- Al1 Cs1 Si1 (P4/nmm, tetragonal): r²SCAN+rVV10 interband ε2 (3 eV) 18, interband ε2 (5 eV) 6.0
- Au11 Ga1 Y1 (C2/m, monoclinic): r²SCAN unscreened plasma energy of free electrons 4.99 eV, least unscreened plasma energy over polarisations 4.27 eV, plasmonic quality −ε1/ε2 at 633 nm 0.89, sunlight absorbed by an opaque piece 30 %, daylight through a 10 nm film 34 %, width of hyperbolic range 0.00 eV
- Al5 Hf1 Ir6 (Immm, orthorhombic): r²SCAN colour CIELAB (L*) 74, colour CIELAB (a*) 2, colour CIELAB (b*) 6, colour CIELAB (C*) 6
- Pd1 Rh3 Ti8 (P4/mmm, tetragonal): r²SCAN nearest neighbours (Ti–Rh) 2.68 Å, nearest neighbours (Ti–Pd) 2.73 Å
- B2 C1 N1 Ni2 Y2 (P4mm, tetragonal): r²SCAN interband ε2 (3 eV) 8.6, interband ε2 (5 eV) 4.9
- rhombohedral chromium triiodide: r²SCAN+U+rVV10 elastic constant (C11) 48.7 GPa, elastic constant (C12) 11.6 GPa, elastic constant (C13) 5.8 GPa, elastic constant (C33) 23.8 GPa, elastic constant (C44) 6.3 GPa, elastic constant (C14) -0.1 GPa
- Ca1 Cl9 Cs3 Sr2 (P-3m1, trigonal): r²SCAN+rVV10 energy above hull 24 meV/atom, cohesive energy 4.03 eV/atom, density 3.05 g/cm³
- P2 S7 U1 (Fddd, orthorhombic): r²SCAN+rVV10 electron effective mass 38.00 m_e